First-principles data

Formula & Symmetry & Case & Method & Remark & Result \\
\hline
In2Ga4PAs5 & Pmm2 & -1.2% uniaxial strain along [001] & GFN1-xTB (tight binding) & - & E(ε) − E(0) 0.515 meV atom⁻¹; longitudinal stress in uniaxial tension (+) or compression (−) -0.587 GPa \\
trigonal SrCaNBr & #164 & - & LDA & without LO-TO splitting & top zone-centre optical mode 491 cm⁻¹ \\
tetragonal Ti₅MoCo₄ & #123 & biaxially strained by -0.75% in the (110) plane & MACE-MPA-0 (machine-learned potential) & - & lowest Γ-point phonon frequency excluding acoustic modes (imaginary reported as negative) 54.52 cm⁻¹ \\
orthorhombic BeCd₂HgSe₄ & #25 & - & PBEsol & without LO-TO splitting & top zone-centre optical mode 471 cm⁻¹ \\